First-principles data

HSE06+D3(BJ) predicts that a 2D sheet of ordered In0.75Ga0.25Se [Cm] (1L) has a theoretical band gap of 2.38 eV. PBEsol gives a (10-10)-oriented surface of Y3PdAl5 [P-62m] (thickness t = 12.1 Å) a theoretical band gap of 0.00 eV. r2SCAN+D3(BJ) predicts that a 2D sheet of BiBr3 [P21/c] (thickness of 2 layers) has a theoretical band gap of 3.25 eV. HSE06+D3(BJ) gives a 2D sheet of ZrCl [P-3m1] (1L) a theoretical band gap of 0.00 eV.